First-principles data

Q: What does r²SCAN+rVV10 give for HfCl4 adsorbed on a full inhibitor layer of butanoic acid (bound by nPrCOOH + OH* → C4H7O2* + H2O; 5.0 per nm²) on a-HfO2 with an OH site density of 6.7 sites/nm² (1.19 nm² supercell) (remark: not checked against measurements; one patch of a glass that a learned potential made)?
A: The molecular ΔE_ads (negative for binding) is -0.46 eV.

Task: estimate the r²SCAN+rVV10 result for triisobutylaluminium adsorbed on a full inhibitor layer of aniline (bound by aniline → C6H6N* + ½ H2; 1.9 per nm²), less one molecule per cell, on clean Ru(0001) surface (1.57 nm² supercell) (remark: not checked against measurements).
Answer: molecular ΔE_ads (negative for binding) -2.39 eV

Task: estimate the transition-state theory on rev-vdW-DF2//r²SCAN+rVV10 result for the reaction [C6H5N]H* + Hf(NMe2)4 → [C6H5N]Hf(NMe2)3* + HNMe2 (Hf(NMe2)4 = tetrakis(dimethylamido)hafnium) at a full inhibitor layer of aniline (bound by aniline → C6H6N* + ½ H2; 3.7 per nm²), less one molecule per cell, on clean Cu(110) surface (1.08 nm² supercell, gas pressure 10 Pa) (remark: not checked against measurements; with estimated vibrations).
Answer: common logarithm of the forward reaction rate coefficient (per second, from the adsorbed state) at 250 °C 5.3

Q: What does transition-state theory on optB88-vdW//r²SCAN+rVV10 give for Mo(CO)6 adsorbed on a full inhibitor layer of N,N-dimethylaniline (bound by PhNMe2 → C8H10N* + ½ H2; 2.2 per nm²) on bare TiN(100) (1.78 nm² cell) (remark: not checked against measurements; with estimated vibrations)?
A: The Arrhenius E_a for molecular desorption at 250 °C is 0.49 eV, the log10 of the molecular desorption rate constant in s⁻¹ at 150 °C is 10.6, the log10 of the molecular desorption rate constant in s⁻¹ at 250 °C is 11.7 and the log10 of the molecular desorption rate constant in s⁻¹ at 350 °C is 12.4.

Q: What does transition-state theory on r²SCAN+rVV10 give for trichloro(cyclopentadienyl)hafnium adsorbed on a full inhibitor layer of butanethiol (bound by BuSH → C4H9S* + ½ H2; 6.1 per nm²) on bare W(110) (1.48 nm² cell, gas at 10 Pa) (remark: not checked against measurements; with estimated vibrations)?
A: The log10 θ_eq of the intact molecule at 250 °C, neglecting reactions is -11.7.

Q: What does rev-vdW-DF2//r²SCAN+rVV10 give for the reaction O-H* + HfCl4 → O-HfCl3* + HCl at a full inhibitor layer of benzoic acid (bound by PhCOOH + OH* → C7H5O2* + H2O; 3.4 per nm²), less one molecule per cell, on amorphous SiO2 with 4.1 OH per nm² (1.45 nm² cell) (remark: not checked against measurements; one patch of a glass that a learned potential made; the slab has a lower form)?
A: The transition-state energy relative to the separated reactants is -0.22 eV, the E_a from the adsorbed state is 1.14 eV, the E_TS(inhibited) − E_TS(uninhibited), each at its best site is 0.25 eV, the reaction energy to the adsorbed products, relative to the separated reactants is -0.23 eV and the net reaction energy with reactants and products at infinite separation is -0.50 eV.